First-principles data

| Crystal | Symmetry | Theory | Remark | Energy of formation [eV per atom] |
|---|---|---|---|---|
| CuSiF6 | R-3 | OFR2 | doubtful: it includes the strain energy of another functional's geometry | -2.46 |
| InSbSTe2 | Cm | LAK | doubtful: it includes the strain energy of another functional's geometry | 0.08 |
| Al$_4$Ba$_2$CuIr | Amm2 | DFT-PBEsol | - | -0.41 |
| SSe$_3$SnTi | Cm | rev-vdW-DF2 | - | -0.74 |
| FHHg | P4/nmm | GAM | - | -0.31 |
| AgAlMg$_2$Se$_4$ | I$\bar{4}$2m | DFT-PBEsol | - | -0.90 |
| Cu$_5$Sn | R32 | DFT (LDA) | doubtful: it includes the strain energy of another functional's geometry | 0.04 |
| AlMoV$_2$ | P4$_2$/mmc | rSCAN | doubtful: it includes the strain energy of another functional's geometry | -0.20 |
| Au$_5$In$_2$ | Cccm | hybrid DFT (HSE06) | doubtful: it includes the strain energy of another functional's geometry | -0.15 |
| Pt$_3$SnTe$_8$ | C2/m | r2SCAN+D3(BJ) | - | -0.37 |
| As$_3$PSe$_2$Te$_4$ | Cm | MACE-MPA-0+D3(BJ) (machine-learned potential) | - | -0.01 |
| CaOTeZn | P6$_3$mc | TM | - | -1.60 |